First-principles data

DFT (r2SCAN) gives Li2EuSiO4 (space group P3121) a Eu 5d orbital occupancy per atom of 0.9, an occupied Eu 5d band centre relative to the VBM of -6.72 eV, a Eu 4f orbital occupancy per atom of 7.0, an occupied Eu 4f band centre relative to the VBM of -0.10 eV, a Si 3p orbital occupancy per atom of 0.9 and an occupied Si 3p band centre relative to the VBM of -8.02 eV.

DFT (r2SCAN) gives GaZn3Au8Ca2 (space group C222) a Ga 4p orbital occupancy per atom of 2.8 and a DOS-weighted average of E − EF over occupied Ga 4p states of -4.05 eV.

DFT (r2SCAN) predicts that PtRaH6 (space group R-3m) has a Pt 5d orbital occupancy per atom of 8.8, an occupied Pt 5d band centre relative to the VBM of -2.33 eV, a H 1s orbital occupancy per atom of 1.3 and an occupied H 1s band centre relative to the VBM of -1.99 eV.

DFT (r2SCAN) gives Nb3NpCs2O12 (space group R-3m) a Cs 5p orbital occupancy per atom of 6.0, an occupied Cs 5p band centre relative to the VBM of -6.45 eV, a Np 6d orbital occupancy per atom of 1.7, an occupied Np 6d band centre relative to the VBM of -3.69 eV, a Np 5f orbital occupancy per atom of 3.5 and an occupied Np 5f band centre relative to the VBM of -2.41 eV.

DFT (r2SCAN) predicts that TaNb4Sn (space group C2/m) has a Sn 5p orbital occupancy per atom of 2.8 and a DOS-weighted average of E − EF over occupied Sn 5p states of -3.31 eV.

DFT (r2SCAN) gives Rh2Hf3C2 (space group I4/mmm) a Hf 5d orbital occupancy per atom of 2.8, a DOS-weighted average of E − EF over occupied Hf 5d states of -3.28 eV, a Rh 4d orbital occupancy per atom of 8.2, a DOS-weighted average of E − EF over occupied Rh 4d states of -3.04 eV, a C 2p orbital occupancy per atom of 3.3 and a DOS-weighted average of E − EF over occupied C 2p states of -3.31 eV.

r²SCAN+rVV10 predicts that Cs2CeU2Se6 (space group C2/m) has a Cs 5p orbital occupancy per atom of 6.0, an occupied Cs 5p band centre relative to the VBM of -9.48 eV, a Ce 5d orbital occupancy per atom of 1.7, a Ce 4f orbital occupancy per atom of 1.2, an occupied Ce 4f band centre relative to the VBM of -0.34 eV and a U 6d orbital occupancy per atom of 2.1.

r²SCAN+rVV10 predicts that ZrTlKTe3 (space group P2_1/m) has a Te 5s orbital occupancy per atom of 1.8, an occupied Te 5s band centre relative to the VBM of -10.85 eV, a Te 5p orbital occupancy per atom of 4.6 and an occupied Te 5p band centre relative to the VBM of -2.33 eV.

DFT (r2SCAN) gives Mo5Zr (space group C2/m) a Zr 4d orbital occupancy per atom of 3.1, a DOS-weighted average of E − EF over occupied Zr 4d states of -2.15 eV, a Mo 4d orbital occupancy per atom of 5.2 and a DOS-weighted average of E − EF over occupied Mo 4d states of -2.46 eV.

r²SCAN+U gives V4O5F7 (space group P1) a V 3d orbital occupancy per atom of 2.9, an occupied V 3d band centre relative to the VBM of -3.75 eV, an O 2p orbital occupancy per atom of 4.6, an occupied O 2p band centre relative to the VBM of -3.42 eV, a F 2p orbital occupancy per atom of 5.6 and an occupied F 2p band centre relative to the VBM of -4.83 eV.

DFT (r2SCAN) predicts that CuPd2Mo (space group P4/mmm) has a Mo 4d orbital occupancy per atom of 5.1, a DOS-weighted average of E − EF over occupied Mo 4d states of -2.64 eV, a Pd 4d orbital occupancy per atom of 9.2, a DOS-weighted average of E − EF over occupied Pd 4d states of -3.41 eV, a Cu 3d orbital occupancy per atom of 9.8 and a DOS-weighted average of E − EF over occupied Cu 3d states of -2.25 eV.

DFT (r2SCAN) predicts that YAu4Zn3 (space group R-3m) has an Y 4d orbital occupancy per atom of 2.2, a DOS-weighted average of E − EF over occupied Y 4d states of -2.55 eV, an Au 5d orbital occupancy per atom of 9.7, a DOS-weighted average of E − EF over occupied Au 5d states of -4.96 eV, a Zn 3d orbital occupancy per atom of 10 and a DOS-weighted average of E − EF over occupied Zn 3d states of -7.70 eV.

DFT (r2SCAN) predicts that Sn2Pt2ZrSc (space group R3m) has a Sn 5s orbital occupancy per atom of 1.4, a DOS-weighted average of E − EF over occupied Sn 5s states of -7.38 eV, a Sn 5p orbital occupancy per atom of 3.1 and a DOS-weighted average of E − EF over occupied Sn 5p states of -2.46 eV.

DFT (r2SCAN) predicts that HgAu2K6O (space group C2/m) has an O 2p orbital occupancy per atom of 5.4 and a DOS-weighted average of E − EF over occupied O 2p states of -1.78 eV.

DFT (r2SCAN) predicts that Ho2SiO4S (space group Pbcm) has a S 3p orbital occupancy per atom of 4.8 and an occupied S 3p band centre relative to the VBM of -2.02 eV.

DFT (r2SCAN) gives Ir2CrTa (space group I4/mmm) a Ta 5d orbital occupancy per atom of 3.9, a DOS-weighted average of E − EF over occupied Ta 5d states of -3.45 eV, a Cr 3d orbital occupancy per atom of 4.9, a DOS-weighted average of E − EF over occupied Cr 3d states of -2.39 eV, an Ir 5d orbital occupancy per atom of 7.9 and a DOS-weighted average of E − EF over occupied Ir 5d states of -3.48 eV.